Within r2SCAN+rVV10, Ca<sub>6</sub>Mg<sub>2</sub>As<sub>2</sub>Te<sub>5</sub> [R-3m] is found to have a magnetic moment of 0.00 μB per atom.
Ti<sub>2</sub>Mo<sub>2</sub>Tc [R-3m] was studied in r2SCAN meta-GGA, where its magnetic moment equals 0.00 μB per atom.
ZnMnN2 [P3m1] was studied in r2SCAN meta-GGA, where its magnetic moment equals 0.00 μB per atom.
Within r2SCAN meta-GGA, TiNbO<sub>3</sub>(PO<sub>4</sub>) [P1] is found to have a magnetic moment of 0.00 μB per atom.